At the PBEsol on HSE06 geometries level, Hf_In–Zn_In in bixbyite In2O3 (charge +1, spin 1/2, on the In site with 6 O at a mean 2.19 Å and the In site with 6 O at a mean 2.19 Å, about C1 symmetry, nucleus: In with 6 O at 2.16 to 2.24 Å, 2.24 Å from the atom with the most spin) (remark: a lower, rearranged state exists) shows an indium-115 quadrupole coupling constant eQV_zz/h of 146 MHz and a Voronoi spin population of the atom of -0.002 electrons.